First-principles data

formula & symmetry & system & method & magnetic moment of Ga (at the transition state) [μB] & relaxation volume (at the transition state) [Å³] & shortest Ga-Si distance (at the transition state) [Å] & shortest Ga-W distance (at the transition state) [Å] \\
\hline
WSi$_2$ & No. 139 & Ga diffusing interstitially & r2SCAN & 0 & 22.3 & 2.23 & 2.47 \\